Calculated properties

formula & symmetry & theory & formation enthalpy [eV/atom] \\
\hline
Rb2GeClBr3 & Immm & MACE-MPA-0 (machine-learned potential) & -1.5 \\
Pb4SnS4Se & #166 & GAM & -0.4 \\
Ba4Zn3AgGe4 & #121 & HSE06 & -0.5 \\
Ba3As2Bi & #189 & PET-OMAD-S+D3(BJ) (machine-learned potential) & -1.0 \\